First-principles data

Sn2Mg2Ba(100) surface in No. 129, 7.3 Å thick film / r²SCAN / work function: 3.55 eV
CdSiAs2 in P-4m2, Al substituting for Si, 1 in 8 / r²SCAN / lattice constant a: 3.951 Å / lattice constant c: 6.183 Å / mean distance from the doped site to its 4 nearest neighbours: 2.481 Å / change in volume per atom: 0.448 %
Ga3NiSc3Ge2 in No. 189 / HSE / density of states within about 0.2 eV of the Fermi level: 0.398 states/eV per atom
Hg2PoTe in No. 123, silver on the polonium site, 1-in-8 replacement / optB88-vdW (remark: doubtful: it includes the strain energy of another functional's geometry) / substitution energy: 0.30 eV
ordered Sc0.875Al0.125N in No. 166 / GGA-PBEsol / shear modulus (Hill average): 160.2 GPa / Young's modulus (Hill average): 385.6 GPa / elastic constant C11: 435.6 GPa / elastic constant C12: 114.9 GPa / elastic constant C13: 99.21 GPa
ordered Hf2.5Ti1.5Mo3 in No. 6 / r²SCAN / computed band gap: 0.00 eV
VTi2Si2Ge in No. 65 / PBEsol+DMFT / largest lasting moment of a d shell in the paramagnet: 0.257 μB / largest instantaneous moment of a d shell: 1.847 μB / mass enhancement of the quasiparticles: 1.203
Cu2Pt(10-10) surface in No. 164, 9.2 Å thick film / HSE12s / computed band gap: 0.00 eV